Computed values

| Compound | Symmetry | Functional | Result |
|---|---|---|---|
| TaNa2FrSe4 | I-42m, #121 | r²SCAN+rVV10 shifted to the HSE06 gap | long-wavelength limit of the optical refractive index n∞ 2.14; optical dielectric constant 4.57; index of refraction at 589 nm 2.29; optical anisotropy Δn in the long-wavelength limit 0.005; birefringence (λ = 589 nm) 0.001; Abbe's number 8.7 |
| C10H4N2S2 | P-1 | r²SCAN+rVV10 | conduction-band effective mass 11° off the ac-plane normal 1.4 m₀; electron effective mass along a direction 10° from [100] 3.6 m₀; electron effective mass me* at 10° from c 12 m₀ |
| Zn6PdTi | P4/mmm, #123 | r2SCAN | Bader partial charge averaged over Ti sites 1.21 e; Bader partial charge averaged over Pd sites -0.66 e; Bader partial charge averaged over Zn sites -0.09 e |
| Sr2CaMnO6 | Pm | r²SCAN+U | calculated energy gap 0.00 eV |
| Bi2Pb3S6 | C2/m, #12 | r²SCAN+rVV10 shifted to the HSE06 gap | long-wavelength limit of the optical refractive index n∞ 3.53; optical dielectric constant 12.5; index of refraction at 589 nm 4.52; optical anisotropy Δn in the long-wavelength limit 0.379; birefringence (λ = 589 nm) 0.897; direct absorption edge (α = 1 μm⁻¹) 1.60 eV |
| Zn3BaFr2F12 | R-3m, #166 | r2SCAN | Ba 5p PDOS per atom integrated over occupied states 5.9; mean energy of the filled barium 5p states measured from the Fermi level -9.33 eV; Zn 3d PDOS per atom integrated over occupied states 9.7; mean energy of the filled zinc 3d states measured from the Fermi level -4.35 eV; F 2p PDOS per atom integrated over occupied states 5.7; mean energy of the filled fluorine 2p states measured from the Fermi level -2.16 eV |
| auerbakhite (MnTl2As2S5) | - | r2SCAN | G 12.0 GPa; tensile modulus 30.0 GPa; Poisson coefficient 0.25; calculated density 5.12 g/cm3; inverse volume compressibility 19.8 GPa; universal anisotropy factor AU 0.32 |
| GaRhFeV | F-43m, #216 | r2SCAN | Fermi-level DOS projected onto V 3d orbitals (per eV per V atom) 0.51; Fermi-level DOS projected onto Fe 3d orbitals (per eV per Fe atom) 0.43; Fermi-level DOS projected onto Rh 4d orbitals (per eV per Rh atom) 0.30; Fermi-level DOS projected onto Ga 4s orbitals (per eV per Ga atom) 0.009; Fermi-level DOS projected onto Ga 4p orbitals (per eV per Ga atom) 0.13 |